| Compound | Symmetry | System | Theory | EA [eV] |
|---|---|---|---|---|
| ZnGaAsS | R3m | (11-20) surface, ending in ZnGaAsS over ZnGaAsS, from the bulk band edges | r2SCAN | 3.8 |
| double perovskite NbInCa2O6 | - | (010) facet, outermost layer O, subsurface O, from the bulk band edges | r2SCAN | 3.3 |
| LiLa2HO3 | Immm | (011) surface, ending in half a plane of LiH over O, from the bulk band edges | r2SCAN | 2.5 |
| Sr2MnWO6 (strontium manganese tungsten oxide) | P21/c | (010) facet, outermost layer O, subsurface O, from the bulk band edges | r2SCAN+U | 3.0 |
| Cs2Cu3SnF12 (cesium copper tin fluoride) | R-3m | (0001) facet, outermost layer Cs, subsurface 3 F, from the bulk band edges | r2SCAN | 4.9 |
| Ti2Pt2AlSb | I-42d | (001) surface, ending in half a plane of Pt over Ti2AlSb, from the bulk band edges | HSE06 | 3.4 |
| ordered Mg0.5Zn0.5S | Pna21 | (010) facet, outermost layer MgZnS2, subsurface MgZnS2, pattern: 1 of 2 that end so, from the bulk band edges | HSE06 | 3.0 |
| rossite (CaV2O6·4H2O) | - | (001) facet, outermost layer H, subsurface H and O, from the bulk band edges | r2SCAN | 5.3 |
| VAg3Se3S | R3m | (02-21) facet, outermost layer V, subsurface S, from the bulk band edges | HSE06 | 3.4 |
| C-type FeP3O9 | - | (010) facet, outermost layer FeO, subsurface O, from the bulk band edges | r2SCAN+U | 6.4 |
| Ti2Ni2GaSb (titanium nickel gallium antimonide) | I-42d | (001) facet, outermost layer 2 Ni, subsurface Ti, from the bulk band edges | HSE06 | 3.8 |
| löllingite-type RuAs2 | - | (110) facet, outermost layer As, subsurface As and 2 Ru, from the bulk band edges | HSE06 | 4.7 |
| Ca3Mg2Cu2Sb4 | P-3m1 | (0001) surface, ending in Mg over Sb, from the bulk band edges | r2SCAN+rVV10 | 2.5 |
| walstromite (Ca2BaSi3O9) | - | (001) facet, outermost layer O, subsurface 2 O, from the bulk band edges | r2SCAN | 0.4 |
| Ba7PdB6O18 | R-3 | (10-11) facet, outermost layer Ba, subsurface 2 O, from the bulk band edges | r2SCAN | 2.2 |
| CaCoN3 | C2/m | (11-1) surface, ending in N over N and CaCoN, from the bulk band edges | HSE06 | 2.3 |
| La4N2Se3 | C2/c | (100) facet, outermost layer a half layer of Se, subsurface Se and La, from the bulk band edges | HSE06 | 3.6 |
| Ti3Sn7O20 (titanium tin oxide) | Cmmm | (110) facet, outermost layer 5 O, subsurface TiSn4, from the bulk band edges | r2SCAN | 5.8 |
| weberite-type GaMgAg2F7 | - | (013) facet, outermost layer 2 F, subsurface F and Ag3Ga, from the bulk band edges | r2SCAN | 4.4 |
| CuLa3O2S3 | Pnma | (013) facet, outermost layer O, subsurface CuO, from the bulk band edges | r2SCAN | 2.5 |
| Ba3HfSn2O9 (barium hafnium tin oxide) | P-3m1 | (01-11) facet, outermost layer Ba3O3, subsurface HfSn2O6, from the bulk band edges | HSE06 | 0.4 |
| ordered Ba0.25Sr0.75S | P4/mmm | (111) facet, outermost layer SrS, subsurface SrS and SrS, from the bulk band edges | HSE06 | 1.9 |
| ordered Hg0.5Cd0.5Te | P3m1 | (11-20) facet, outermost layer HgCdTe2, subsurface HgCdTe2, from the bulk band edges | r2SCAN+rVV10 | 5.0 |
| Al4TiO8 (aluminum titanium oxide) | C2/m | (71-1) facet, outermost layer Al4TiO8, subsurface Al4TiO8, from the bulk band edges | r2SCAN | 5.0 |